First-principles data

Formula; Symmetry; Method; NN Li–O separation [angstrom]; NN Os–O separation [angstrom]
Li6OsO6; R-3, no. 148; r2SCAN meta-GGA; 1.93; 1.93